DFT results

[r²SCAN+rVV10] Cs3TlHg2Br8 (P-3m1): shortest Hg–Br distance = 2.52 Å, shortest Tl–Br distance = 3.08 Å, shortest Cs–Br distance = 3.44 Å
[r²SCAN] KLi2Au2As2 (R-3m): mean atoms-in-molecules (AIM) charge on K = 0.80 e, mean atoms-in-molecules (AIM) charge on Li = 0.87 e, mean atoms-in-molecules (AIM) charge on Au = -0.64 e, mean atoms-in-molecules (AIM) charge on As = -0.63 e